Calculated properties

Compound, Space group, Case, Method, Remark, Result
Nb4InSiC2, P-6m2, -, r²SCAN, -, DOS near EF (about ±0.4 eV) 0.421 states/eV per atom
Ca3Ag2Al9, C2/m, "Hg at the Al position (8-fold site), substituted fraction x = 1/18", PET-MAD-S 1.6 (machine-learned potential), -, substitutional energy -0.17 eV
(001)-oriented orthorhombic perovskite ScVO3 surface, -, film 10.0 angstroms in thickness, r²SCAN, doubtful, work function 3.63 eV
Cu3BiO4, Pm-3n, "Cl at the O position, substituted fraction x = 1/16", r²SCAN, -, substitutional energy 1.70 eV
Mg2HgZnS4, I-42m, -, HSE, -, calculated E_gap 2.82 eV
(100)-oriented Hg4ZnS5 surface, I-4m2, film 4.1 angstroms in thickness, HSE12, -, calculated smallest direct gap 2.529 eV
BaAgSbSe3, P21/m, "Bi substituting for Sb, 1 in 4", GGA-PBEsol, -, substitutional energy -0.38 eV
(110)-oriented MgZr2Mo surface, P4/mmm, film 4.8 angstroms in thickness, r2SCAN+SOC, -, DOS near EF (about ±0.2 eV) 0.972 states/eV per atom
Pb3Sn2HgSe6, P-1, "Al at the Pb position (site 2 of 2), substituted fraction x = 1/9", GGA-PBEsol, -, DOS near EF (about ±0.4 eV) 0.180 states/eV per atom
(100)-oriented KLaNb2O6 surface, I-42m, film 8.5 angstroms in thickness, GGA-PBEsol, -, surface energy γ 1.26 J/m²
γ-Nb4N3, I4/mmm, "Ag substituting for Nb (5-fold site), 1 in 20", r2SCAN+SOC, -, substitutional energy 3.25 eV
Y2I3, C2/m, "Zr at the Y position (9-fold site), substituted fraction x = 1/12", HISS, -, calculated width of the largest electronic gap close to EF 1.010 eV; calculated gap between the highest occupied and lowest unoccupied levels 1.010 eV; net spin magnetization integrated over the cell 1 μB; highest spin magnetic moment among all atomic sites 0.967 μB
CaAuBi, F-43m, "(110) surface, 4.8 Å film", HSE12s, doubtful: the gap is so narrow that the bands may be crossed or inverted, calculated smallest direct gap 0.118 eV
CoIn8, P-62m, -, HSE, doubtful: it includes the strain energy of another functional's geometry, formation energy per atom 0.11 eV atom⁻¹
YPdZnGe2, I-4m2, -, HSE, -, DOS near EF (about ±0.4 eV) 0.178 states/eV per atom
Pd3Pt9Al4, Amm2, -, PET-OMat-S (machine-learned potential), -, bulk modulus B 196 GPa